## As6Mg7Sr2 (space group #148)
r2SCAN with spin-orbit coupling results
split-off energy of the valence edge in r2SCAN: 0.281 eV
spin splitting at the valence edge in r2SCAN: 0.000 meV
Rashba coefficient of the valence edge in r2SCAN: 0.00 eV Å
spin splitting at the conduction edge in r2SCAN: 0.000 meV
Rashba coefficient of the conduction edge in r2SCAN: 0.00 eV Å